Calculated properties

crystal; system; functional; remark; smallest-magnitude principal value of the ²⁷Al hyperfine tensor [MHz]; principal ²⁷Al hyperfine coupling of second-largest magnitude [MHz]; largest-magnitude principal value of the ²⁷Al hyperfine tensor [MHz]
AlN (aluminum nitride); zinc replacing aluminum next to titanium replacing aluminum, charge +1, spin 1/2, about Cs symmetry, nucleus: Al with 4 N at 1.87 to 1.90 Å, 1.9 Å from the atom with the most spin, mean of 2 alike; hybrid DFT (HSE06); the isotropic part lacks core polarization; -21.9; -24.3; -25.0